Simulation summary

Ir₆Zn₃ZrAl₂ (Immm) | HSE06 | heat of formation -0.79 eV/atom
Fe₃PdP (Pm-3m) | MS-PBEl | heat of formation 0.39 eV/atom
K2LuAlO4 (P2/m) | r2SCAN | computed VBM–CBM gap 3.70 eV
V₃Cu (Cmmm) | HSE06 | DOS near E_F (about ±0.2 eV) 0.640 states/eV per atom | average band velocity magnitude at E_F 4.358 10⁵ m/s
La2CuZnAl6 (P4mm) | PBEsol | stiffness matrix element C44 68.13 GPa | polycrystalline Poisson's ratio ν (Hill average) 0.240 | longitudinal wave speed c_L in a polycrystal 5.621 km/s | transverse sound velocity v_t of the polycrystalline aggregate 3.286 km/s | elastic Debye temperature θ_D 403.1 K
SrNiAuGa (R3m) | PBEsol | stiffness matrix element C13 30.03 GPa | stiffness matrix element C33 94.94 GPa | stiffness matrix element C44 16.79 GPa | polycrystalline Poisson's ratio ν (Hill average) 0.312 | longitudinal wave speed c_L in a polycrystal 3.539 km/s | transverse sound velocity v_t of the polycrystalline aggregate 1.851 km/s
Ti₂Li (I4/mmm), fixed Ti₂Ag cell | r2SCAN | lowest optical-branch frequency at the BZ center (negative for an imaginary mode) 236.1 cm-1
LiTaSe3 (R3c) | HSE06 | a 6.581 Å | unit-cell parameter c 17.58 Å | theoretical density 6.417 g cm⁻³ | avg. NN distance r_NN 2.471 Å | avg. distance from Ta to its 6 NNs 2.580 Å
SrLaZn₂Ga₂ (P-3m1) | LDA | DOS near E_F (about ±0.2 eV) 0.439 states/eV per atom
Hf₄BN₃ (Pm-3m) | PET-OMAD-S (machine-learned potential) | heat of formation -1.66 eV/atom
LiAgS (F-43m) | LDA (remark: doubtful: the gap is so narrow that the bands may be inverted) | harmonic average of the effective mass of holes over crystal directions 0.126 mₑ
LaIBr2 (Cmc21), +2% uniaxial strain along [100] | HSE06+D3(BJ) | lowest optical-branch frequency at the BZ center (negative for an imaginary mode) 51.58 cm-1
Ga₂SnTe (I-42d) | TM | harmonic average of the effective mass of holes over crystal directions 0.082 mₑ
Ge₆SiC (P3m1), biaxially strained by +1.5% in the (0001) plane | r2SCAN (remark: without LO-TO splitting) | maximum zone-center phonon frequency (no LO-TO splitting) 643 cm-1
Ga₃AlAs₂Sb₂ (Pmm2), under biaxial strain of +1.6% in the (100) plane, other dimensions fixed | HSE06 (remark: without LO-TO splitting) | maximum zone-center phonon frequency (no LO-TO splitting) 349 cm-1
NaMgAsO4 (I-4) | LDA (remark: doubtful) | harmonic average of the effective mass of holes over crystal directions 7.364 mₑ
MgAg₂SnTe₄ (I-4), ε_[100] = +1.2%, uniaxial | HSE06 | computed VBM–CBM gap 1.12 eV
Zr2WAu (Fm-3m) | r2SCAN | cell volume per atom 19.1 Å³/atom
K₂AcLaSe₄ (P2/m) | PBEsol (remark: doubtful) | m_e* 0.60 mₑ
Rh₂PtCuAl₄ (C222) | PBEsol | DOS near E_F (about ±0.2 eV) 0.304 states/eV per atom | polycrystalline shear modulus in the Voigt-Reuss-Hill approximation 87.86 GPa | VRH Young's modulus 227.6 GPa | polycrystalline Poisson's ratio ν (Hill average) 0.295 | longitudinal wave speed c_L in a polycrystal 5.875 km/s | transverse sound velocity v_t of the polycrystalline aggregate 3.168 km/s
KNaH4N2 (Pm) | r2SCAN | m_e* 0.45 mₑ
Sc₂GaAlN₄ (P4/mmm), at 4.5 GPa | HSE06 | volume change -1.891 %
BaAuSn₂Ge (I4mm) | PBEsol | compression modulus 63 GPa
LiCuP2 (C2/m) | HSE06 | cell volume per atom 18.0 Å³/atom
rhombohedral BiFeO3 (R3c), -1.5% uniaxial strain along [0001] | HSE06 | computed E_g^dir 3.478 eV | maximum local spin moment 4.064 Bohr magnetons [experiment: unstrained BiFeO3 (R3c): ordered moment 3.75 μB (for Fe)]
Hg₂Cd₂SeTe₃ (Fmm2) | MVS | m_e* 0.12 mₑ
SrIr₂O₆ (P-31m), [11-20]–[1-100] shear strain: +5.4% | SevenNet-0 (machine-learned potential) | strain energy per atom 2.929 meV atom⁻¹ | σ_shear 1.225 GPa
HfVInN (P-3m1) | mBEEF | DOS near E_F (about ±0.2 eV) 0.445 states/eV per atom
Ag₃Au₃O₄ (R-3m) | r2SCAN | heat of formation -0.04 eV/atom
Mg2ZnO3 (I4/mmm), -1.2% uniaxial strain along [110] | GW (G0W0@r2SCAN) | computed E_g^dir 5.803 eV
ordered GaP₀.₂As₀.₈ (I-4m2) | r2SCAN | harmonic average of the effective mass of holes over crystal directions 0.143 mₑ
CsGeO₆I (P312) | r2SCAN | heat of formation -1.18 eV/atom